Calculated properties

Q: What does binary-encounter-Bethe (BEB) theory on G0W0 levels//ωB97X-D3(BJ) give for gaseous ZnMe(tBu) (name: (tert-butyl)(methyl)zinc) (remark: not checked against measurements)?
A: The total electron-impact ionization cross section at 10 eV is 0.272 Å², the total electron-impact ionization cross section at 12 eV is 0.831 Å², the total electron-impact ionization cross section at 15 eV is 2.68 Å², the total electron-impact ionization cross section at 20 eV is 6.73 Å², the total electron-impact ionization cross section at 30 eV is 12.5 Å² and the total electron-impact ionization cross section at 50 eV is 17.2 Å².

Task: estimate the binary-encounter-Bethe (BEB) theory on G0W0 levels//ωB97X-D3(BJ) result for gaseous SbH2(OMe) (name: dihydrido(methoxo)antimony) (remark: not checked against measurements).
Answer: total electron-impact ionization cross section at 10 eV 0.000743 Å², total electron-impact ionization cross section at 12 eV 0.587 Å², total electron-impact ionization cross section at 15 eV 1.89 Å², total electron-impact ionization cross section at 20 eV 4.29 Å², total electron-impact ionization cross section at 30 eV 7.55 Å² and total electron-impact ionization cross section at 50 eV 9.91 Å²

Task: estimate the binary-encounter-Bethe (BEB) theory on G0W0 levels//ωB97X-D3(BJ) result for gaseous InMe3(thf) (name: trimethyl(tetrahydrofuran)indium) (remark: not checked against measurements).
Answer: total electron-impact ionization cross section at 10 eV 0.491 Å², total electron-impact ionization cross section at 12 eV 1.33 Å², total electron-impact ionization cross section at 15 eV 4.16 Å², total electron-impact ionization cross section at 20 eV 10.0 Å², total electron-impact ionization cross section at 30 eV 18.7 Å² and total electron-impact ionization cross section at 50 eV 25.9 Å²

Q: What does binary-encounter-Bethe (BEB) theory on G0W0 levels//ωB97X-D3(BJ) give for gaseous ZnEt2(OMe2) (name: (dimethyl ether)diethylzinc) (remark: not checked against measurements)?
A: The total electron-impact ionization cross section at 10 eV is 0.368 Å², the total electron-impact ionization cross section at 12 eV is 1.09 Å², the total electron-impact ionization cross section at 15 eV is 3.42 Å², the total electron-impact ionization cross section at 20 eV is 8.35 Å², the total electron-impact ionization cross section at 30 eV is 15.8 Å² and the total electron-impact ionization cross section at 50 eV is 22.1 Å².

Task: estimate the binary-encounter-Bethe (BEB) theory on Hartree-Fock orbitals with an ωB97M-V threshold result for gaseous TaCl4(NiPr2) (name: tetrachloro(diisopropylamido)tantalum) (remark: not checked against measurements).
Answer: total electron-impact ionization cross section at 10 eV 0.111 Å², total electron-impact ionization cross section at 12 eV 0.467 Å², total electron-impact ionization cross section at 15 eV 2.93 Å², total electron-impact ionization cross section at 20 eV 10.3 Å², total electron-impact ionization cross section at 30 eV 21.1 Å² and total electron-impact ionization cross section at 50 eV 30.3 Å²

Task: estimate the binary-encounter-Bethe (BEB) theory on Hartree-Fock orbitals with an ωB97M-V threshold result for gaseous Se(NHMe)(NEtMe) (name: (ethylmethylamido)(methylamido)selenium) (remark: not checked against measurements).
Answer: total electron-impact ionization cross section at 10 eV 0.563 Å², total electron-impact ionization cross section at 12 eV 1.45 Å², total electron-impact ionization cross section at 15 eV 3.23 Å², total electron-impact ionization cross section at 20 eV 7.27 Å², total electron-impact ionization cross section at 30 eV 13.4 Å² and total electron-impact ionization cross section at 50 eV 18.4 Å²

Task: estimate the binary-encounter-Bethe (BEB) theory on G0W0 levels//ωB97X-D3(BJ) result for gaseous Sn(acac)2 (name: bis(acetylacetonato)tin) (remark: not checked against measurements).
Answer: total electron-impact ionization cross section at 10 eV 0.697 Å², total electron-impact ionization cross section at 12 eV 2.15 Å², total electron-impact ionization cross section at 15 eV 5.34 Å², total electron-impact ionization cross section at 20 eV 12.9 Å², total electron-impact ionization cross section at 30 eV 24.1 Å² and total electron-impact ionization cross section at 50 eV 33.6 Å²

Task: estimate the binary-encounter-Bethe (BEB) theory on G0W0 levels//ωB97X-D3(BJ) result for gaseous Rh(OAc) (name: (acetato)rhodium) (remark: not checked against measurements).
Answer: total electron-impact ionization cross section at 10 eV 0.292 Å², total electron-impact ionization cross section at 12 eV 1.24 Å², total electron-impact ionization cross section at 15 eV 3.02 Å², total electron-impact ionization cross section at 20 eV 6.24 Å², total electron-impact ionization cross section at 30 eV 10.6 Å² and total electron-impact ionization cross section at 50 eV 14.4 Å²

Task: estimate the binary-encounter-Bethe (BEB) theory on G0W0 levels//ωB97X-D3(BJ) result for gaseous MoBr2(CO) (name: dibromo(carbonyl)molybdenum) (remark: not checked against measurements).
Answer: total electron-impact ionization cross section at 10 eV 0.244 Å², total electron-impact ionization cross section at 12 eV 1.48 Å², total electron-impact ionization cross section at 15 eV 4.36 Å², total electron-impact ionization cross section at 20 eV 8.31 Å², total electron-impact ionization cross section at 30 eV 13.3 Å² and total electron-impact ionization cross section at 50 eV 16.7 Å²

Q: What does binary-encounter-Bethe (BEB) theory on Hartree-Fock orbitals with an ωB97M-V threshold give for gaseous Ti(CH2Ph)Cl3 (name: (benzyl)trichlorotitanium) (remark: not checked against measurements)?
A: The total electron-impact ionization cross section at 10 eV is 0.327 Å², the total electron-impact ionization cross section at 12 eV is 1.01 Å², the total electron-impact ionization cross section at 15 eV is 3.29 Å², the total electron-impact ionization cross section at 20 eV is 9.16 Å², the total electron-impact ionization cross section at 30 eV is 17.5 Å² and the total electron-impact ionization cross section at 50 eV is 24.6 Å².

Q: What does binary-encounter-Bethe (BEB) theory on G0W0 levels//ωB97X-D3(BJ) give for gaseous ReO2Cl (name: chlorodioxorhenium) (remark: not checked against measurements)?
A: The total electron-impact ionization cross section at 10 eV is 0.0344 Å², the total electron-impact ionization cross section at 12 eV is 0.282 Å², the total electron-impact ionization cross section at 15 eV is 1.11 Å², the total electron-impact ionization cross section at 20 eV is 3.49 Å², the total electron-impact ionization cross section at 30 eV is 6.82 Å² and the total electron-impact ionization cross section at 50 eV is 9.79 Å².

Task: estimate the binary-encounter-Bethe (BEB) theory on G0W0 levels//ωB97X-D3(BJ) result for gaseous SnMe3(NSi2H6) (name: (disilylamido)trimethyltin) (remark: not checked against measurements).
Answer: total electron-impact ionization cross section at 10 eV 0.103 Å², total electron-impact ionization cross section at 12 eV 0.891 Å², total electron-impact ionization cross section at 15 eV 3.81 Å², total electron-impact ionization cross section at 20 eV 10.1 Å², total electron-impact ionization cross section at 30 eV 18.3 Å² and total electron-impact ionization cross section at 50 eV 24.1 Å²

Task: estimate the binary-encounter-Bethe (BEB) theory on G0W0 levels//ωB97X-D3(BJ) result for gaseous SiMe(NH2) (name: amido(methyl)silicon) (remark: not checked against measurements).
Answer: total electron-impact ionization cross section at 10 eV 0.418 Å², total electron-impact ionization cross section at 12 eV 1.06 Å², total electron-impact ionization cross section at 15 eV 2.31 Å², total electron-impact ionization cross section at 20 eV 4.57 Å², total electron-impact ionization cross section at 30 eV 7.55 Å² and total electron-impact ionization cross section at 50 eV 9.66 Å²

Q: What does binary-encounter-Bethe (BEB) theory on G0W0 levels//ωB97X-D3(BJ) give for gaseous SbH2 (name: antimony dihydride) (remark: not checked against measurements)?
A: The total electron-impact ionization cross section at 10 eV is 0.221 Å², the total electron-impact ionization cross section at 12 eV is 0.845 Å², the total electron-impact ionization cross section at 15 eV is 2.08 Å², the total electron-impact ionization cross section at 20 eV is 3.66 Å², the total electron-impact ionization cross section at 30 eV is 5.40 Å² and the total electron-impact ionization cross section at 50 eV is 6.12 Å².

Q: What does binary-encounter-Bethe (BEB) theory on G0W0 levels//ωB97X-D3(BJ) give for gaseous AsH(OMe) (name: hydrido(methoxo)arsenic) (remark: not checked against measurements)?
A: The total electron-impact ionization cross section at 10 eV is 0.217 Å², the total electron-impact ionization cross section at 12 eV is 0.623 Å², the total electron-impact ionization cross section at 15 eV is 1.73 Å², the total electron-impact ionization cross section at 20 eV is 3.71 Å², the total electron-impact ionization cross section at 30 eV is 6.57 Å² and the total electron-impact ionization cross section at 50 eV is 8.77 Å².

Q: What does binary-encounter-Bethe (BEB) theory on G0W0 levels//ωB97X-D3(BJ) give for gaseous MoEtCl3 (name: trichloro(ethyl)molybdenum) (remark: not checked against measurements)?
A: The total electron-impact ionization cross section at 10 eV is 0.171 Å², the total electron-impact ionization cross section at 12 eV is 0.613 Å², the total electron-impact ionization cross section at 15 eV is 3.26 Å², the total electron-impact ionization cross section at 20 eV is 8.52 Å², the total electron-impact ionization cross section at 30 eV is 15.4 Å² and the total electron-impact ionization cross section at 50 eV is 20.6 Å².